[r2SCAN+rVV10] monoclinic (P21/c) ZrO2 with Cd on 6.25% of the cation sites and compensating vacancies on 3.12% of the O sites, stress-free, one quasi-random Zr30Cd2O62 cell: average Z*_Born(Cd) = 2.47 e, average Z*_Born(Zr) = 5.25 e, average Z*_Born(O) = -2.62 e